Task: estimate the DFT-r2SCAN result for YMgNpO$_6$ (P$\bar{3}$1c, trigonal).
Answer: calculated E$_g$^dir (with SOC) 0.99 eV